First-principles data

Q: What does optB88-vdW//rev-vdW-DF2 give for Al(C2H5)(acetylacetonate) adsorbed on Al/Ir-terminated IrAl(110) (acac: acetylacetonate) (remark: the same calculation in rev-vdW-DF2 missed its lab check)?
A: The E_f (vs. Al(s), CH4(g), H2O(g), H2(g)) is 2.14 eV.